Calculated properties

HfZrO4 [Pc], interstitial Si, an ordered alloy, in the lowest form on its migration path; DFT-PBEsol (remark: a rival form or path lies close; not checked against measurements); relaxation volume in charge state +4 with the Fermi level at the valence band maximum 16.4 Å3; Ω_rel for q = +4 with EF at the conduction-band minimum 25.4 Å3
gas-phase reaction MgCl(SH) → MgCl + SH; a collision-limit estimate on ωB97M(2)//PBE0-D3(BJ) (remark: not checked against measurements); upper bound on log10(k∞/s⁻¹) at 200 °C -20.2; upper bound on log10(k∞/s⁻¹) at 300 °C -13.8; upper bound on log10(k∞/s⁻¹) at 400 °C -9.3
reaction Si2H6* → 2 SiH3* on Si-terminated C54-TiSi2(111); rev-vdW-DF2 (remark: this method missed its lab check; no saddle, as the path falls straight to the products); energy barrier of the proposed pathway from the adsorbed reactant 0.25 eV; apparent activation energy along the proposed path, relative to the reactant in the gas phase -0.33 eV
dried amorphous SiO2, with strained, exposed Si and 1.4 free OH per nm², reaction Mo(CO)6 → Mo(CO)5* + CO, 1.45 nm² cell, gas at 10 Pa; transition-state theory on rev-vdW-DF2//r2SCAN+rVV10 (remark: this method missed its lab check on sticking probabilities; one patch of a glass that a learned potential made; the slab has a lower form); log10 of the net rate per site in s⁻¹ at 150 °C, ignoring competing reactions -10.1; log10 of the net rate per site in s⁻¹ at 250 °C, ignoring competing reactions -8.2; log10 of the net rate per site in s⁻¹ at 350 °C, ignoring competing reactions -6.8; log10 of the net rate per site in s⁻¹ at 450 °C, ignoring competing reactions -5.8
bare TiN(100) substrate compared with an amorphous Si₃N₄ substrate exposing 4.3 NH₂ and 4.3 NH sites per nm², initial uptake of bis(cyclopentadienyl)ruthenium after the inhibitor butanethiol (100 Pa; a full layer wherever it stays), precursor partial pressure 10 Pa; transition-state theory on optB88-vdW//r2SCAN+rVV10 (no better than guessing on published processes) (remark: r2SCAN+rVV10 missed its lab check on sticking probabilities; first steps on ideal surfaces, not a film's selectivity; one patch of a glass that a learned potential made; the slab has a lower form; this approach missed its lab check on selectivity; uptake on TiN(100) is rough); log10(rate on TiN(100) / rate on Si₃N₄) at 150 °C -45.6; log10(rate on TiN(100) / rate on Si₃N₄) at 250 °C -36.7; log10(rate on TiN(100) / rate on Si₃N₄) at 350 °C -30.6
the gas-phase reaction TiEt4 → TiEt3 + Et; a collision-limit estimate on ωB97M(2)//PBE0-D3(BJ) (remark: not checked against measurements); upper bound on log10(k∞/s⁻¹) at 200 °C -8.8; upper bound on log10(k∞/s⁻¹) at 300 °C -3.9; upper bound on log10(k∞/s⁻¹) at 400 °C -0.4
Ir(CH₂CHCH₂)₃ adsorbed on (110)-oriented, Al/Ir-terminated IrAl after prior adsorption of 2.8 CH₂CHCH₂ per nm², A = 1.79 nm²; rev-vdW-DF2 (remark: this method missed its lab check on clean surfaces); binding energy to the surface (negative if bound) -0.63 eV
free pair of neutral molybdenum and barium atoms, lowest electronic state identified; scalar-relativistic r2SCAN; ΔE from the lowest to the next-lowest electronic configuration found at R = 0.45 Å 0.82 eV; ΔE from the lowest to the next-lowest electronic configuration found at R = 0.5 Å 0.01 eV; ΔE from the lowest to the next-lowest electronic configuration found at R = 0.6 Å 0.38 eV; ΔE from the lowest to the next-lowest electronic configuration found at R = 0.7 Å 0.81 eV; ΔE from the lowest to the next-lowest electronic configuration found at R = 1.2 Å 0.12 eV; ΔE from the lowest to the next-lowest electronic configuration found at R = 1.3 Å 0.27 eV
GaF₃(011̄2) surface at a six-coordinate site, reaction Ga* + 3 F* + 3 SiCl4(g) → Ga vacancy + GaCl3(g) + 3 SiFCl3(g) at a top Ga atom (originally bonded to 6 F), cell area 2.01 nm²; rev-vdW-DF2//r2SCAN+rVV10 (remark: r2SCAN+rVV10 missed its lab check on which materials etch); ΔE_rxn per atom removed (overall reaction) 1.07 eV
Langmuir–Hinshelwood step SiCl* + H* → HCl* + Si* on Ni/Si-terminated NiSi(111); harmonic transition-state theory on optB88-vdW//rev-vdW-DF2 (remark: the same calculation in rev-vdW-DF2 missed its lab check on barriers); log10 of the site-normalized forward rate constant in s⁻¹ at unit coverages, 200 °C -5.1; log10 of the site-normalized forward rate constant in s⁻¹ at unit coverages, 300 °C -1.9; log10 of the site-normalized forward rate constant in s⁻¹ at unit coverages, 400 °C 0.3; log10 of the site-normalized backward rate constant in s⁻¹ at unit coverages, 300 °C 10.4
fcc iridium [#225], Co_Ir; RPBE (remark: the same calculation in PBEsol missed its lab check); isotropic elastic dipole (positive for lattice expansion) -5.7 eV
CoSi₂(111) (bare, Si-Co-Si termination), Cl atom (in Cl3Ta; bonded to Ta, and to Si of the surface) of reacted TaCl5 (split into Cl3Ta (on Co and Si), Cl (on Si) and Cl (on Co and Si)), coverage 0.91 × 10¹⁴ cm⁻²; r2SCAN ΔSCF on r2SCAN+rVV10 geometries (remark: not checked against measurements; other products may be lower); Cl 2p3/2 binding energy shift relative to the average over inequivalent Cl atoms bonded to Ta in gas-phase TaCl₅, with the adsorbate-free surface's work function added -2.05 eV; initial-state part of the Cl 2p3/2 shift (relative to Cl bonded to Ta in gaseous TaCl5, the mean over its unlike such atoms, after adding the adsorbate-free surface's work function) 0.31 eV; final-state (screening) part of the Cl 2p3/2 shift (relative to Cl bonded to Ta in gaseous TaCl5, the mean over its unlike such atoms, after adding the adsorbate-free surface's work function) -2.36 eV
BMe3 adsorbed on hydroxylated α-Al2O3(0001), with 15.3 bridging OH per nm², coverage 0.73 per nm², intact; r2SCAN+rVV10; Bader net charge on the adsorbed molecule or its fragments -0.03 e; vacuum level shift upon adsorption 0.61 eV
gas-phase dissociative electron attachment e⁻ + GeH3Et → GeH2Et⁻ + H; PBE0-D3(BJ)//ωB97X-D3(BJ) (remark: not checked against measurements); thermochemical threshold Eth(0 K) 2.07 eV
a-In–Ga–Zn–O with cation ratio In:Ga:Zn = 2:1:3, In atom (bonded to 6 O; 3.39 Å from the defect) at interstitial H (charge -1; as H on metal; nearest metals Zn at 1.6 Å, Zn at 1.7 Å, In at 2.9 Å, In at 3.1 Å and Zn at 3.3 Å); HSE06 on r2SCAN geometries (remark: such values missed their lab check, which had only other elements; a learned potential made the glass; usually not the lowest form at this charge); ¹¹⁵In quadrupolar coupling constant C_Q 98 MHz
H impurity diffusion in bulk bcc-Mo; DFT-PBEsol (remark: the same calculation in r2SCAN missed its lab check); migration barrier of the interstitial H 0.16 eV
Si substituting for Mo at the (112)[1-10] symmetric tilt grain boundary in C11b MoSi2, one antisite atom per 0.82 nm²; RPBE (remark: not checked against measurements; the antisite atom relaxes over 1 Å off that site); energy of the solute at its most stable segregation site minus that on a substitutional site in bulk MoSi₂ -2.52 eV
fluorite-type nickel disilicide, In_Si; DFT-PBEsol (remark: not checked against measurements); relaxation volume 8.4 Å3; strain derivative of the formation energy under tensile biaxial strain in the (001) plane -48 meV/%; dE_f/dε (uniaxial stress ∥ [100], tensile ε > 0) -14 meV/%
Li/Ta co-substituted wurtzite GaN with cation-site fractions of 8.33% Li and 8.33% Ta, 0 GPa, Ga₄₀Li₄Ta₄N₄₈ quasirandom supercell, single configuration, one polar domain; DFT (LDA) (remark: not checked against measurements); elastic modulus C11 307 GPa; elastic modulus C12 131 GPa; elastic modulus C13 96 GPa; elastic modulus C33 290 GPa; elastic modulus C44 81 GPa
clean InP(110) slab, surface In atom (bonded to 3 P, and to O of the adsorbate; 0.5 Å below the adsorbate-free surface's top heavy atom) beside intact adsorbed acetic acid, coverage 0.68 × 10¹⁴ cm⁻²; HSE06 ΔSCF on r2SCAN+rVV10 geometries (remark: its lab check passed, but had no case like this); EB(In 3d5/2) − EB(substrate In 3d5/2) 0.11 eV
protolytic elimination of HCl from GeCl₄ + HCOOH to form GeCl₃OCHO in the gas phase; r2SCAN-D4//ωB97X-D3(BJ) (remark: the same calculation in ωB97M-V missed its lab check on activation energies); Δ‡H at 298 K (singlet PES, referenced to separated reactants) 56.4 kJ mol⁻¹
a-InGaZnO₄ (cooling rate 3 K/ps), O atom (neighbours Ga at 1.86 Å (which has 4 O), Zn at 1.94 Å (4 O), In at 2.09 Å (5 O)), no defects, quench #1, broadening = 1 eV, energy calibrated to expt. ZnO peak; r2SCAN with half a core hole (remark: such values missed their lab check; a learned potential made the glass); leading-edge position of the O K-edge XAS at σ_abs = 0.25 Mb 531.87 eV; O K-edge XAS centroid (528–548 eV) 538.83 eV; O K-edge XAS peak position (1st of 4 peaks) 534.5 eV; O K-edge NEXAFS peak energy (2nd peak out of 4) 537.5 eV; O K-edge XAS peak energy E_peak (3rd of 4) 543.0 eV; O K-edge XANES peak energy (peak 4 of 4) 544.5 eV
gas-phase dissociation SnMe(vinyl)⁺ → Sn(vinyl) + CH3⁺; ωB97M-V//ωB97X-D3(BJ) (remark: not checked against measurements); dissociation energy D_0 4.44 eV
amorphous In-Zn oxide (In:Zn = 1:3), Zn atom (bonded to 4 O; 3.47 Å from the defect) at an O vacancy holding one H (charge +1; as H on metal; the missing O was bonded to 1 In and 3 Zn; nearest metals Zn at 1.7 Å, In at 2.1 Å, Zn at 2.2 Å, Zn at 2.5 Å and Zn at 3.1 Å); HSE06 on r2SCAN geometries (remark: such values missed their lab check; a learned potential made the glass); ⁶⁷Zn quadrupolar coupling constant C_Q -18.6 MHz
(111) surface of silicon with one H atop every top-layer Si atom, etch step (*Si)SiI3 + I(g) → *Si• + SiI4(g) (I• breaking the last Si-Si back bond), cell area 1.15 nm²; RPBE//r2SCAN+rVV10 (remark: r2SCAN+rVV10 missed its lab check on barriers; a lower path may exist; its electronic state is in doubt; semilocal DFT tends to lower or remove radicals' barriers; without the halogen atom's spin-orbit coupling); energy of the transition state relative to the isolated reactants 0.86 eV
amorphous In-Zn oxide (In:Zn = 1:2), O atom (bonded to 2 In and 2 Zn; 3.03 Å from the defect) at an O vacancy (charge 0; the missing O was bonded to 3 In and 1 Zn; nearest metals In at 1.2 Å, Zn at 2.1 Å, In at 2.3 Å, In at 3.1 Å and In at 3.2 Å); DFT (r2SCAN) (remark: not checked against measurements; a learned potential made the glass; the structure isn't a minimum in HSE06; with the core hole its sign may differ); ΔEB(O 1s, initial state) with respect to the pristine-film O average 0.28 eV; defect-induced initial-state shift in the O 1s binding energy of the same atom 0.17 eV
H-free amorphous silicon oxycarbide with 9 at.% C (Si₄₂C₁₀O₆₄ model), one NH3 molecule, at rest in the lowest-energy site of one cell, centered 2.42 Å from the nearest atom of the pristine glass, shortest contact N–Si 2.03 Å; r2SCAN+rVV10 (remark: the glass is a bond-switching model; for the intact gas, which may also react with the glass); sum of the net Bader charges of the molecule's atoms 0.08 e; length of the molecule's longest bond 1.021 Å; maximum host-atom displacement 0.33 Å; glass strain energy 1.00 eV
the aqueous cleavage of the Si-F bond of SiH3-F by water (helped by HF), 3 further explicit waters, etchant at 1 mol/L, an alternative to the lowest path found, associative path; LC-ωPBE-D3(BJ)/SMD//B3LYP-D4 (remark: this method missed its lab check); ΔG‡(25 °C, largest rise from reactants or any earlier minimum) 64.4 kJ mol⁻¹
rutile cell of 16 TiO₂ formula units with 2 Ti replaced with Al and 1 O atom removed, fully strained (110) epilayer on MoO₂, lowest-energy configuration sampled, SG P1, axes as in ideal rutile, a ≤ b; DFT (LDA) (remark: not checked against measurements; the rutile cell can't hold a distortion that may lower it; for one orientation of the dopants); lattice parameter a 4.713 Å; lattice parameter b 4.714 Å; cell length c 2.758 Å; formula-unit volume 30.63 Å3; maximum deviation of the cell angles from 90° 1.4 degrees
SiO2 on Si0.5Ge0.5(001) strained to Si, Si dangling bond (backed by two Si and one Ge, a centre of the Pb family) with B in place of the Si near the interface, 0.9 Å into the Si0.5Ge0.5 from interface 1; hybrid DFT (HSE06) (remark: one site in one model; this method missed its lab check); defect transition level (0/-1) above EV of Si₀.₅Ge₀.₅ 0.64 eV
Cu substituting for one W atom at a depth of 4.4 Å in W(110); BEEF-vdW on rescaled rev-vdW-DF2 geometries (remark: the same calculation in rev-vdW-DF2 missed its lab check on pure metals); substitutional energy of Cu at the W site (μ_Cu and μ_W from the pure solids) 1.51 eV
pseudomorphic Rh on Pd(110); r2SCAN+rVV10; in-plane biaxial strain relative to the film's own bulk fcc (110) (positive = tensile) 2.7 %